First-principles data

Fe3ZnC (space group Pm-3m) / GGA-PBEsol / volume: 10.4 Å³/atom
ScHF2 (space group P4/mmm) / GW (G0W0 from LDA) / theoretical smallest direct gap: 6.806 eV